First-principles data

Q: What does ωB97M-V/SMD//B3LYP-D4 give for the aqueous cleavage of the Si-O bond of Si(CH2OH)(OH)2-OSiH3 (a cluster model of a low-k film or a silane's monolayer) by water (helped by H3PO4) (3 further explicit waters, etchant at 1 mol/L, an alternative to the lowest path found, associative path) (remark: this method missed its lab check; a structure keeps a stray imaginary mode)?
A: The overall free-energy barrier ΔG‡ (25 °C, largest climb from the reactants or any earlier minimum) is 78.0 kJ mol⁻¹.

Task: estimate the RPBE ΔSCF on r2SCAN+rVV10 geometries result for a Ti atom (in C6H18N3Ti; bonded to 3 N, and to 3 Cu of the surface) of the adsorbed product of the step Ti(NMe2)4 → Ti(NMe2)3* + NMe2* on clean Cu(100) surface (adsorption density 0.99 nm⁻²) (remark: its lab check passed, but had no case like this; its calibration, in a metal, may not carry over; the product may have lower forms; less sure for a transition metal in a compound).
Answer: Ti 2p3/2 binding energy (referenced to the Fermi level, calibrated to one measured line) 455.06 eV

Task: estimate the r²SCAN result for substitutional Er on the Dy site in cubic dysprosium oxide (site 8a, first coordination shell 6 × O, average site–O distance 2.28 Å).
Answer: Bader charge on Er for defect charge state q = 0 2.19 e

Q: What does HSE06 give for substitutional Nb on the Si site in β-silicon nitride (remark: less sure for a partly filled d or f shell; a charge may not be stable; the carriers may be the host's own; the host's gap may be too narrow; this method missed its lab check)?
A: The (-3/-4) charge transition level above the VBM is 5.38 eV and the (-3/-4) charge transition level below the CBM is 0.39 eV.

Task: estimate the r2SCAN+rVV10 result for a surface O atom (bonded to Ga, and to Mo of the adsorbate; 0.2 Å above the adsorbate-free surface's top heavy atom) beside intact adsorbed MoO2Cl2 on bare β-Ga2O3 (010) surface (adsorption density 0.73 nm⁻²) (remark: the surface is metastable, as it has a lower form; at best metastable, as a reacted form is lower).
Answer: oxygen–gallium bond length 1.85 angstrom and substrate–adsorbate bond distance d(O–Mo) 1.88 angstrom

Q: What does optB88-vdW//rev-vdW-DF2 give for the reaction Si3H8* + F* → SiH3SiH2SiH2* + HF* on Si-terminated PtSi(011) (axes b < a < c) precovered with 5.1 F per nm² (1.58 nm² of surface per periodic cell) (remark: the same calculation in rev-vdW-DF2 missed its lab check on clean surfaces' barriers; it may split as it lands; the surface itself rearranges)?
A: The Ea relative to separately adsorbed reactants is 2.13 eV.

Q: What does HISS give for hydrogen interstitial defect in amorphous In-Ga-Zn oxide of metal composition In:Ga:Zn = 10:1:1 (177-atom cell, configuration 7, Fermi energy at the conduction band edge, ½H2 reference) (remark: a learned potential made the glass; the activation energy is too high, to judge by measurements)?
A: The combined formation (lowest) and long-range migration energy, E_f + Eb, in the +1 charge state is 0.07 eV.

Q: What does r2SCAN+rVV10 give for the etch step (*Ge)2(*SiH)Ge• + Cl2(g) → (*Ge)2(*SiH)GeCl + Cl(g) (the dangling bond taking Cl from Cl2) on H-terminated Si0.5Ge0.5(100)-(2×1) with one H per dimer atom (computational cell spanning 1.22 nm² in the surface plane) (remark: not checked against measurements; one random arrangement of the alloy; without the halogen atom's spin-orbit coupling)?
A: The ΔE_ads prior to reaction (< 0 when bound) is -0.30 eV.

Task: estimate the r2SCAN+rVV10 on rescaled rev-vdW-DF2 geometries result for Mg substituting for one Si atom at a depth of 2.3 Å in Mo/Si-terminated tetragonal MoSi2(110) (remark: the same calculation in rev-vdW-DF2 missed its lab check on pure metals).
Answer: Mg_Si defect formation energy with chemical potentials from solid Mg and solid Si 1.62 eV and impurity segregation energy, E(this site) − E(same site type 4.5 Å deep) 0.07 eV

Q: What does PBEsol at r2SCAN's lattice give for N on P's site next to P on In's site in zinc-blende InP in F-43m (charge 0, C3v symmetry, local vibrational mode: the highest of 7 found about its light atoms, 2-fold degenerate) (remark: further local modes may be missing)?
A: The harmonic frequency calculated in the 64-atom host supercell with one k-point is 541 cm⁻¹.

Q: What does r2SCAN+rVV10//rev-vdW-DF2 give for chd* → cyclo[CH2CHCHCHCHCH]* + H* on the (0001) facet of Ru precovered with 11.8 F per square nanometre (1.02 nm² cell, chd: 1,3-cyclohexadiene) (remark: the same calculation in rev-vdW-DF2 missed its lab check on clean surfaces' barriers; includes a transfer of charge that depends on the cell, and is probably overstated; the barrier may be too low, as DFT didn't follow the whole path)?
A: The activation energy from the adsorbed reactant is 0.68 eV.

Task: estimate the RPBE//r2SCAN+rVV10 result for the reaction Cu* + Br* + 2 pyridine(g) → Cu vacancy + CuBr(py)2(g) (py = pyridine) at a top Cu atom (originally bonded to 3 Br) on CuBr(110) surface (simulation cell with a 1.78 nm² cross-section parallel to the surface) (remark: not checked against measurements; the whole slab distorted, so it may not be the real surface).
Answer: overall reaction energy per removed atom -0.21 eV

Task: estimate the LDA result for a bilayer of GaSe-type GaInS2 (S-Ga-In-S from the bottom) on ZrS2 sliding from AbC AccA to AbC BaaB stacking (atomic planes listed from the bottom, A/B/C for anions, layers strained to share one in-plane unit cell) (remark: not checked against measurements).
Answer: lattice constant 3.634 angstrom, change in the potential step ΔV = V(vacuum above) − V(vacuum below) -75.4 mV, switchable 2D polarization (half the absolute change in out-of-plane dipole moment per unit area) 0.334 pC/m, ΔE_slide out of AbC AccA stacking 23.66 meV per unit cell, sliding energy barrier per unit area out of AbC AccA stacking 2.069 meV/Å² and E_barrier for interlayer sliding out of AbC BaaB stacking 5.37 meV per unit cell

Task: estimate the r2SCAN ΔSCF on r2SCAN+rVV10 geometries result for a Mo atom (bonded to 2 O and 2 Cl, and to O of the surface) of intact adsorbed MoO2Cl2 on unfunctionalized (0001) face of hexagonal La2O3 (adsorption density 0.83 nm⁻²) (remark: not checked against measurements; a little less sure, as it converged slowly; less sure for a transition metal in a compound).
Answer: Mo 3d5/2 BE shift relative to gas-phase MoO2Cl2 (Mo bonded to 2 O and 2 Cl) -2.62 eV and Mo 3d5/2 final-state shift with respect to Mo bonded to 2 O and 2 Cl in the free MoO2Cl2 molecule -1.66 eV

Task: estimate the r²SCAN result for Zr at the Σ3 (112)[1-10] symmetric tilt grain boundary in fcc Al (substituting on the most open Al site, one solute atom per 0.78 nm²) (remark: this method missed its lab check; may depend on the cell's size).
Answer: segregation energy relative to a substitutional site in bulk Al (negative = favorable segregation) -0.29 eV

Q: What does BEEF-vdW on rescaled rev-vdW-DF2 geometries give for the B adatom on the Si-terminated tetragonal WSi2(112) surface (1.2 boron atoms per square nanometre, energetically most favourable site) (remark: the same calculation in rev-vdW-DF2 missed its lab check on pure metals; metastable, as a structure with a displaced host atom lies lower)?
A: The reaction energy ΔE of BH3(g) → B(ads) + 3/2 H2(g) (ΔE < 0 exothermic) is 0.31 eV.

Q: What does ωB97M-V/SMD//B3LYP-D4 with no outer waters give for [Ge(C6H5O7)]⁻(aq) (distorted trigonal pyramidal, singlet, ligand bound by 1 alcohol O and 2 carboxyl O, protonated at carboxyl O; ligand, in any protonation state: citrate)?
A: The intrinsic atomic orbital (IAO) charge of the Ge atom is 0.91 e, the intrinsic atomic orbital (IAO) charge of the citrato ligand is -1.91 e and the most positive H atomic charge (IAO) is 0.393 e.

Task: estimate the r2SCAN+rVV10 on r2SCAN geometries result for an interstitial Ni in p-OSG (SiCOH), CH3/Si = 2/3 (+1 charge state, average over supercells) (remark: not checked against measurements; the glass is a bond-switching model).
Answer: activation barrier for moving 10 Å from the ground-state site 1.09 eV

Task: estimate the r²SCAN result for substitutional Cl at the O site in amorphous InGaZnO4 quenched at 270 K/ps (charge +1, as a chloride ion, with Cl bonded to Ga at 2.26 Å, Zn at 2.41 Å, Zn at 2.73 Å) (remark: a learned potential made the glass).
Answer: highest harmonic LVM wavenumber of the defect in a rigid host 286 cm⁻¹ and net atomic charge of that Cl from Bader analysis -0.64 e

Q: What does LAK on r2SCAN geometries give for heavily doped AlP (F-43m) with 1.56% substitution of Al by Mg ([Mg] = 3.8×10²⁰ cm⁻³) (regularly spaced neutral dopants, constrained to the pristine r2SCAN cell, no SO coupling) (remark: the same calculation in HSE06 missed its lab check)?
A: The rigid-band m*_opt of the dopant-free host at matched hole concentration is 0.660 mₑ and the bare plasma frequency ωp of the pristine host under rigid-band p-type doping to the same carrier density is 0.891 eV.

Task: estimate the LAK on r2SCAN geometries result for an O atom (bonded to 2 In and 1 Zn; 3.19 Å from the defect) at interstitial H (charge -1; as H on metal; nearest metals Ga at 1.6 Å, In at 1.9 Å, Zn at 2.7 Å, Zn at 3.0 Å and Ga at 3.2 Å) in amorphous In-Ga-Zn-O (In:Ga:Zn = 2:1:3) (remark: such values missed their lab check; a learned potential made the glass; usually not the lowest form at this charge).
Answer: oxygen-17 quadrupolar coupling C_Q 5.34 MHz

Q: What does LAK on r2SCAN geometries give for a Ga atom (bonded to 4 O; 2.76 Å from the defect) at interstitial H (charge -1; as a hydroxyl; nearest metals Ga at 2.4 Å, In at 2.6 Å, Ga at 2.8 Å, In at 3.0 Å and In at 3.1 Å) in amorphous In-Ga mixed oxide with a molar In-to-Ga ratio of 2:1 (remark: such values missed their lab check; a learned potential made the glass; metals trap two of the electrons, and in HSE06 such forms are almost never as stable as charge +1)?
A: The ⁷¹Ga quadrupole coupling constant (C_Q) is -16.4 MHz.

Task: estimate the LDA result for Zn,W-codoped polar orthorhombic Hf0.5Zr0.5O2 (Pca2₁) with 6.25% Zn and 6.25% W on the cation sites (stress-free, one Hf14Zr14Zn2W2O64 SQS, monodomain, 1 = long axis, 3 = polarization direction with fluorite as the nonpolar reference) (remark: not checked against measurements).
Answer: piezoelectric modulus e33 -1.61 C m⁻², piezoelectric modulus e31 -1.65 C m⁻², piezoelectric modulus e32 -1.51 C m⁻², piezoelectric modulus e15 -0.20 C m⁻² and piezoelectric modulus e24 0.73 C m⁻²

Q: What does HSE06 give for La on Hf's site near the interface of monoclinic HfO2(001) on amorphous SiO2 (m-HfO2, 0.9 Å from interface 2, 7×O coordination) (remark: one site in one model)?
A: The total spin moment in charge state 0 is 1 μ_B, the d(La–O), shortest bond of the La atom, q = 0 is 2.166 angstrom, the partial charge of the lanthanum atom from intrinsic atomic orbitals, charge state 0 is 1.15 e and the largest atomic Hirshfeld spin population, on O, charge state 0 is 0.74 μ_B.

Q: What does PBEsol ΔSCF on r2SCAN+rVV10 geometries give for an N atom (bonded to 2 C and Hf, and to Mo of the surface; one of 3 alike) of intact adsorbed Hf(NEtMe)4 on clean Mo(110) surface (adsorption density 0.65 nm⁻²) (remark: its lab check passed, but had no case like this)?
A: The N 1s binding energy (referenced to the Fermi level, calibrated to one measured line) is 398.81 eV.

Q: What does HSE06-D3(BJ)//r2SCAN+rVV10 give for the etch step (*Si)2SiF2 + Cl2(g) → (*Si)SiClF2 + *SiCl (Cl2 breaking the Si-Si back bond; once the site has reacted with 1 F2) on F/Si(100)-(2×1) with F-Si-Si-F dimers (computational cell spanning 1.18 nm² in the surface plane) (remark: r2SCAN+rVV10 missed its lab check on barriers; a lower path may exist; for an etchant aimed at that atom, though a free one may go elsewhere; the molecule's second half may instead land elsewhere or escape)?
A: The reverse barrier is 3.10 eV.

Task: estimate the RPBE on rescaled r2SCAN geometries result for an unsupported (0001) film with a thickness of 1.1 nm, made of NbSi2 (niobium disilicide) in P6_222 (number of atomic layers N = 5).
Answer: g(EF), electronic density of states per atom at the Fermi level 0.995 states/(eV atom)

Task: estimate the r²SCAN result for an O atom (bonded to 1 Ga and 3 Zn; 3.11 Å from the defect) at interstitial H (charge +1; as a hydroxyl; nearest metals Ga at 2.4 Å, In at 2.6 Å, Zn at 2.9 Å, In at 3.1 Å and In at 3.2 Å) in amorphous In-Ga-Zn oxide (In:Ga:Zn = 5:1:6) (remark: such values missed their lab check; a learned potential made the glass).
Answer: oxygen-17 quadrupolar coupling C_Q 1.88 MHz and quadrupole asymmetry parameter η 0.33

Q: What does HSE06 give for Sn on Ta's site in Aurivillius-phase SrBi2Ta2O9 in Cmc21 (with the pure elements as reservoirs) (remark: a hybrid suits this metal reservoir poorly; not checked against measurements)?
A: The E_form (EF at midgap) is 5.76 eV, the most stable charge state with the Fermi level at midgap is -1 e and the formation energy at the VBM for charge state -1 is 7.64 eV.

Task: estimate the r²SCAN result for Si on Hf's site near the interface of amorphous HfO2 on amorphous In3GaZn2O8 (2.5 Å into the amorphous HfO2 from interface 1, at a site bonded to 8 O) (remark: one site in one model; involves a charge at which the stack's own anions bond to each other; not converged with the cell's size; the same calculation in HSE06 missed its lab check).
Answer: U_eff (q = +3) 0.23 eV, U_eff (q = +2) 0.61 eV and U_eff (q = +1) -0.09 eV

Task: estimate the r2SCAN+rVV10 result for w-Al0.67Sc0.33N:(Ti,C) with Ti substituting 8.33% of cations and C substituting 8.33% of anions (no applied stress, one quasirandom Al28Sc16Ti4C4N44 supercell, lowest-energy route found for polarity inversion of 48 f.u., path unconstrained) (remark: not checked against measurements).
Answer: switching barrier Eb 57.6 meV per formula unit

Task: estimate the HSE06 ΔSCF on r2SCAN+rVV10 geometries result for a Ga atom (bonded to 2 C, and to O of the surface) of intact adsorbed GaMe3 on bare amorphous Al2O3 (coverage 0.90 per nm²) (remark: its lab check passed, but had no case like this; one small patch, and a learned potential made the glass; partly dissociated, with a bond stretched by over 18%; its calibration, in a metal, may not carry over; at best metastable, as a reacted form is lower).
Answer: BE(Ga 2p3/2) relative to E_vac of the surface prior to adsorption (single-line experimental calibration) 1123.33 eV